Simulation summary

ZrSe$_2$ (I4/m)
functional: r2SCAN+rVV10
valence-band separation E$_{v1}$ − E$_{v2}$: 0.00 eV

Cs$_6$HCl$_2$F$_3$ (C2/m)
functional: r2SCAN+rVV10
valence-band separation E$_{v1}$ − E$_{v2}$: 2.19 eV